Computed values

Compound & Space group & Theory & Remark & Net magnetic moment [μB per atom] \\
\hline
Be4GeSi & Cmmm & SCAN & - & 0.00 \\
Ce2NbCo2 & Immm & revTPSS & - & 0.00 \\
monoclinic CaNb$_2$O$_6$ & No. 12 & r2SCAN+U & - & 0.00 \\
LiCaLuMg13Se15S & R3m & r2SCAN & - & 0.00 \\
monoclinic Li$_3$BaYCd$_2$Sb$_4$ & No. 11 & r2SCAN & - & 0.00 \\
rhombohedral Ca$_3$NdTbTe$_3$Se$_2$ & No. 160 & r2SCAN & 4f moments left out & 0.00 \\
Ni2(AsO4)Cl & I41/amd & r2SCAN+U & - & 0.00 \\
wolframite-type ScTaO$_4$ & - & r2SCAN & - & 0.00 \\